Calculated properties

TaCrN2 (P4/mmm)
functional: MACE-MPA-0 (machine-learned potential)
ΔHf: -0.71 eV/atom

ordered Hf0.25Zr0.75S2 (C2/c)
functional: PBE+rVV10L
remark: doubtful: it includes the strain energy of another functional's geometry
ΔHf: -1.50 eV/atom

ordered In0.8Al0.2P0.8As0.2 (Imm2)
functional: MACE-MPA-0 (machine-learned potential)
ΔHf: -0.29 eV/atom

Al6N5P (P3m1)
functional: r2SCAN
ΔHf: -1.29 eV/atom

InYN2 (R-3m)
functional: PBE
ΔHf: -0.72 eV/atom

VNiBa2O6 (P4/mmm)
functional: r2SCAN
remark: doubtful: it includes the strain energy of another functional's geometry
ΔHf: -2.41 eV/atom

beta-SrBr2 (Fm-3m)
functional: PBE
ΔHf: -2.24 eV/atom
observed: SrBr2 (P4/n): formation enthalpy -716 kJ/mol (298 K)

NbCo2Al (P4/mmm)
functional: PBEsol
ΔHf: -0.31 eV/atom

PdLi2H4 (I4/mmm)
functional: PBEsol
ΔHf: -0.35 eV/atom

Ti2BiNaO6 (Fm-3m)
functional: SevenNet-l3i5 (machine-learned potential)
ΔHf: -2.33 eV/atom

GaSb3SeTe5 (Pm)
functional: vdW-DF-C09
ΔHf: -0.18 eV/atom

Sr2ZrTiO6 (Fm-3m)
functional: RPBE
remark: doubtful: it includes the strain energy of another functional's geometry
ΔHf: -3.00 eV/atom

MnPr3Si2 (Pnma)
functional: PBE
ΔHf: -0.46 eV/atom

SnSSe (Imma)
functional: RPBE
remark: doubtful: it includes the strain energy of another functional's geometry
ΔHf: -0.29 eV/atom

HfTiV2O8 (Pm)
functional: PBE
remark: doubtful: it includes the strain energy of another functional's geometry
ΔHf: -2.74 eV/atom

PtGe3Se3Te (P4/mmm)
functional: MACE-MPA-0 (machine-learned potential)
ΔHf: -0.13 eV/atom